trigonal NbSnS2Se2 (P-3m1), substitutional vanadium impurity at the Sn site, 1/4 substitution | r2SCAN+rVV10 | substitution energy E_sub -1.3 eV
tetragonal Li2Cu2TiS4(001) (I-42m), 5.6-Å-thick slab | r2SCAN+rVV10 | VBM depth below vacuum 3.8 eV
zincblende boron monoarsenide(110), 11.8-Å-thick slab | HSE06@PBE | VBM depth below vacuum 5.5 eV
Hf2TaSSe5, two-dimensional (2D) nanosheet | PBEsol (remark: doubtful) | average DOS within approximately ±0.4 eV of the Fermi level 0.368 states/eV per atom
triclinic MgZn2CdSSeTe2 (P1) | MACE-MPA-0+D3(BJ) (machine-learned potential) | Voigt–Reuss–Hill shear modulus 17.61 GPa | VRH Young's modulus 47.39 GPa | ω_max(Γ) of the simulation cell 336.1 cm⁻¹ | formation energy referenced to the P-4 phases of Zn2Cd2SSeTe2 and Mg2Zn2SSeTe2 2.242 meV atom⁻¹ | VRH Poisson's ratio 0.345 | longitudinal sound velocity vl (polycrystalline) 3.907 km s⁻¹
VMoNbS6 (Cm), sheet, 1 layer | LDA (remark: doubtful: it includes the strain energy of another functional's geometry) | enthalpy of formation -1.1 eV/atom
monoclinic CdSn5S6 (C2/m) | BEEF-vdW | theoretical energy gap 0.4 eV
PtIn2, film, in (101) orientation,, around 11 angstroms thick, outermost indium swapped out for aluminum | HSE12 (remark: doubtful) | average DOS within approximately ±0.2 eV of the Fermi level 0.387 states/eV per atom
hexagonal KF (potassium fluoride) (P6_3/mmc) | r²SCAN | theoretical energy gap 6.5 eV [expt.: KF (NaCl structure, Fm-3m): band gap = 11.0 eV (approximate value)]
tetragonal HfTi3Cr3N7 (I4mm), substitutional O impurity at the N site (site 6 of 7), x_O = 7.14% | MGGAC (remark: not the ground state) | average DOS within approximately ±0.4 eV of the Fermi level 0.346 states/eV per atom | near-EF spin polarization 6.03 % | net spin magnetic moment per cell 16.57 μB | highest spin magnetic moment among all atomic sites 2.980 μB
tetragonal KNaSmNbO5 (P4/nmm), neutral Na-on-K antisite, 36 atoms per supercell | r²SCAN (remark: doubtful: the cells may be in different spin or electronic states, so their differences needn't come from the stated change) | highest spin magnetic moment among all atomic sites 4.979 μB
orthorhombic TaNb2Si6 (C222) | r²SCAN | mean atomic volume 15 Å3/atom
trigonal TaSn3S7Se (P3m1) | HISS | average DOS within approximately ±0.4 eV of the Fermi level 0.142 states/eV per atom
orthorhombic Sc4B7C (Pmm2), middle dopant pair | SCAN | average DOS within approximately ±0.4 eV of the Fermi level 0.260 states/eV per atom
Ta5Mo4Pt (P4/mmm) | optB88-vdW | theoretical energy gap 0.0 eV
tetragonal Ta3In(110) (P4/mmm), 4.8-Å-thick slab | LDA (remark: doubtful: it includes the strain energy of another functional's geometry) | specific surface energy 2.1 J m⁻²
tetragonal SrRh2As2(101) (I4/mmm), 19.1-Å-thick slab | HISS | theoretical energy gap 0.0 eV
rhombohedral Y2Pd6B(0001) (R-3m), 18.5-Å-thick slab | optB88-vdW (remark: doubtful: it includes the strain energy of another functional's geometry) | specific surface energy 1.5 J m⁻²
trigonal YSb4Te7 (P-3m1), substitutional Mn impurity at the Sb site (6-fold site), 1/12 substitution | r2SCAN+D3(BJ) | average DOS within approximately ±0.4 eV of the Fermi level 0.372 states/eV per atom | near-EF spin polarization -0.03 % | net spin magnetic moment per cell 4.987 μB | highest spin magnetic moment among all atomic sites 4.352 μB
rhombohedral SrCa2Zn2Ga2(11-20) (R-3m), 9.0-Å-thick slab | r²SCAN | specific surface energy 0.9 J m⁻²
La3Ga3Ge (Imm2), (010) surface, 8.8 Å film | PBEsol | average DOS within approximately ±0.2 eV of the Fermi level 0.864 states/eV per atom
tetragonal CoPdSi (P4/nmm), neutral Si-on-Pd antisite, 24-atom supercell, elemental reference states | r2SCAN+rVV10 | defect formation enthalpy ΔHf 1.2 eV
tetragonal Y2BiO2 (I4/mmm), substitutional In impurity at the Bi site, 1/5 substitution | MACE-MPA-0 (machine-learned potential) | substitution energy E_sub 0.8 eV
lithium niobate-type magnesium titanium trioxide | BEEF-vdW | theoretical largest Eg near the Fermi energy 3.417 eV | theoretical highest occupied to lowest unoccupied eigenvalue gap 3.417 eV [expt.: MgTiO3 (geikielite, R-3): band gap = 3.7 eV]